With DFT-PBEsol, we obtain for TlCuTiN2 [P-4m2] a volume per atom of 16.0 Å^3/atom.